PET-MAD-S 1.6 (machine-learned potential) gives Ca₂NF (space group Fd3̄m) a lowest zone-center optical phonon frequency (negative if imaginary) of 121.7 cm-1.
r2SCAN meta-GGA gives ZrSrN₂ (space group R3̄m) a lowest zone-center optical phonon frequency (negative if imaginary) of 83.25 cm-1.